| formula | space group | case | theory | remark | surface energy [J m⁻²] |
|---|---|---|---|---|---|
| TaNbCTe | Imm2 | (100) surface, 4.8 Å film | vdW-DF-cx | doubtful: it includes the strain energy of another functional's geometry | 1.5 |
| Ni2InBi(100) surface | No. 31 | t_film = 8.0 Å | r2SCAN | doubtful: it includes the strain energy of another functional's geometry | 0.9 |
| CoPd(110) surface | No. 47 | t_film = 4.2 Å | r2SCAN | doubtful: it includes the strain energy of another functional's geometry | 1.7 |
| AuAgIn(110) surface | No. 216 | t_film = 9.0 Å | PET-OMat-S (machine-learned potential) | - | 0.6 |
| AlBN2(010) surface | No. 26 | t_film = 15.0 Å | MACE-MPA-0 (machine-learned potential) | - | 2.3 |
| sudburyite (PdSb) | P63/mmc | (11-20) surface, 12.3 Å film | MACE-MPA-0 (machine-learned potential) | - | 0.7 |
| strontium dichloride(010) surface | No. 58 | t_film = 13.3 Å | PBE | doubtful: it includes the strain energy of another functional's geometry | 0.2 |
| GST-225(010) surface | No. 8 | t_film = 9.2 Å | PET-MAD-S 1.6 (machine-learned potential) | - | 0.2 |
| Ni3Sn2Sb2(110) surface | No. 12 | t_film = 11.4 Å | PBEsol | - | 1.0 |
| Nb2As3P(100) surface | No. 12 | t_film = 4.6 Å | MACE-MPA-0 (machine-learned potential) | - | 0.9 |
| VPtSi(110) surface | No. 216 | t_film = 4.1 Å | PBE | - | 1.7 |
| NbWMo2(010) surface | No. 35 | t_film = 4.5 Å | PBE | - | 2.7 |